DFT results

With PBE+D3(BJ), we obtain for Ga$_2$TeSe (P$\bar{6}$m2, No. 187) an average volume per atom of 27.2 A^3/atom.